formula & space group & system & theory & remark & result \\
\hline
C4 Si1 Ti1 W2 & P3m1, No. 156 & boron dopant on a carbon site (next to 4 W), 1 in 16 & r2SCAN meta-GGA & doubtful: the average over energy may be far from the value at the Fermi level itself, and can even change the other way & density of states within about 0.4 eV of the Fermi level 0.378 states/eV per atom \\
Mo1 Nb1 W2 & Immm, No. 71 & - & r²SCAN+SOC & - & density of states within about 0.4 eV of the Fermi level 0.427 states/eV per atom \\
Sr2In3 & C2/m & Ag substituting for In (9-fold site), 1 in 18 & r2SCAN meta-GGA & - & density of states within about 0.4 eV of the Fermi level 0.661 states/eV per atom \\
Sb1 Si1 V1 & P4/nmm, No. 129 & neutral vanadium monovacancy, 24-atom cell & DFT (PBEsol) & - & density of states within about 0.4 eV of the Fermi level 0.389 states/eV per atom \\
Hf1 N3 Ti2 & P4/nmm, No. 129 & neutral titanium-on-hafnium antisite, 48-atom cell & DFT (PBEsol) & - & density of states within about 0.4 eV of the Fermi level 0.396 states/eV per atom \\
Mg5Pd4Ni & P4/mmm & Co substituting for Pd (next to 8 Mg, 1 Ni and 5 Pd), 1 in 16 & DFT (PBEsol) & doubtful: it relaxed to a cell whose proportions differ from the given one's by over 8% & density of states within about 0.4 eV of the Fermi level 0.374 states/eV per atom \\
Hf2WPt & Cmmm & - & DFT-LDA & - & density of states within about 0.4 eV of the Fermi level 0.661 states/eV per atom \\
Ga2 Pd1 Ru1 & Fm-3m, No. 225 & neutral gallium-on-ruthenium antisite, 32-atom cell & HSE12s & - & density of states within about 0.4 eV of the Fermi level 0.340 states/eV per atom \\
HfNi2Si2 & I4/mmm & Au substituting for Hf, 1 in 5 & HSE12 & - & density of states within about 0.4 eV of the Fermi level 0.286 states/eV per atom \\
ordered Sr₀.₂₅Ca₀.₇₅Ag & Pmm2, No. 25 & lead dopant on a silver site (next to 2 Ag, 6 Ca and 1 Sr), 1 in 16 & DFT (PBEsol) & - & density of states within about 0.4 eV of the Fermi level 0.559 states/eV per atom \\
MgMnP & P4/nmm & - & HSE06 hybrid DFT & - & density of states within about 0.4 eV of the Fermi level 0.152 states/eV per atom; spin polarisation near the Fermi level -91.22 %; largest spin moment on one atom 3.961 μB \\
Hf1 Se1 Te1 & Pm, No. 6 & - & rVV10 & - & density of states within about 0.4 eV of the Fermi level 0.183 states/eV per atom \\
Ag5 Cu4 & P31m, No. 157 & neutral copper-on-silver antisite (next to 6 Ag and 6 Cu), 27-atom cell & DFT (PBEsol) & doubtful & density of states within about 0.4 eV of the Fermi level 0.297 states/eV per atom \\
C2 Si1 Zr4 & Cmcm, No. 63 & - & r2SCAN meta-GGA & - & density of states within about 0.4 eV of the Fermi level 0.453 states/eV per atom; shear modulus (Hill average) 103.0 GPa; Young's modulus (Hill average) 256.6 GPa; Poisson's ratio (Hill average) 0.246; longitudinal speed of sound in a polycrystal 7.071 km/s; transverse speed of sound in a polycrystal 4.106 km/s \\
Nb4CuSi & P4/mcc & Au substituting for Cu, 1 in 4 & HSE06 hybrid DFT & - & density of states within about 0.4 eV of the Fermi level 0.672 states/eV per atom \\
Pt2 S3 & R-3m, No. 166 & cobalt dopant on a platinum site (3-fold site), 1 in 12 & HISS & - & density of states within about 0.4 eV of the Fermi level 0.159 states/eV per atom \\